Simulation summary

With r2SCAN molecular dynamics, we obtain for one impact of a neutral 15 eV Ar atom on F-covered W(110) (14.2 F nm⁻², added to the bare surface) (incident along the normal, aimed at a point 0.1 Å from the middle of the widest gap between the top atoms, on a line that passes 1.92 Å from F 1.6 Å above the top and 1.74 Å from F 1.2 Å above the top, slab at 0 K, at the moment of the greatest force on the projectile) (remark: one trajectory, not a mean) a force on the projectile of 25.3 eV/Å, a distance from the projectile to the nearest W atom of 1.84 Å, a depth of the projectile (below the host's highest atom, negative above it) of -1.42 Å and a kinetic energy of the projectile of 1.02 eV.